Calculated properties

r2SCAN+rVV10//rev-vdW-DF2 predicts that the reaction HCOOH* → CHOH* + O* on Mo(110) precovered with 5.3 Br per nm² (1.12 nm² cell) (remark: the same calculation in rev-vdW-DF2 missed its lab check on clean surfaces' barriers; the barrier may be too high, as the path starts above the reactants' lowest state) has a difference in gas-referenced transition-state energy between the covered and clean surfaces (covered − clean) of 0.66 eV.
optB88-vdW//rev-vdW-DF2 predicts that the elementary step COOH* → CO2* + H* on O-covered Ru(0001) with 11.8 preadsorbed O atoms per nm² (1.02 nm² cell) (remark: the same calculation in rev-vdW-DF2 missed its lab check on clean surfaces' barriers; it binds differently on the clean surface) has a difference in gas-referenced transition-state energy between the covered and clean surfaces (covered − clean) of 1.24 eV.
RPBE//rev-vdW-DF2 predicts that H2O2* → 2 OH* on CH3C-precovered Rh(111) (6.0 CH3C/nm²) (1.01 nm² cell) (remark: the clean surface's value is doubtful) has a difference in gas-referenced transition-state energy between the covered and clean surfaces (covered − clean) of 0.26 eV.